compound  space group  system  functional  remark  result
cubic LiPtSn  F-43m, #216  -  r2SCAN  -  solar absorption efficiency of a flat surface 24 %; quasi-static Q_LSPR (−ε_1/ε_2) at 633 nm 2.14; R(633 nm) 82 %; luminous transmittance in daylight (10 nm film) 45 %; reflectance contrast between polarisations at 633 nm 0 points; mean interband contribution to Im ε between 800 and 2500 nm 23.8
monoclinic WOSCl  C2, #5  gap: HSE06, wavelength: 589, thickness: 500  r2SCAN+rVV10 with independent particles and HSE06's gap, where absorption reaches 1 per μm  by direct transitions alone, 0.94 eV above the indirect gap  photon energy at which the absorption coefficient reaches 1 μm⁻¹ 2.56 eV